DFT results

Si, N_Si-V_Si associate, charge 0, spin 1/2, about Cs symmetry, nucleus: Si with 3 Si at 2.33 to 2.34 Å, with the most spin by DD-PBE0 on HSE06 geometries => net spin on the atom (in its Voronoi cell) 0.491 electrons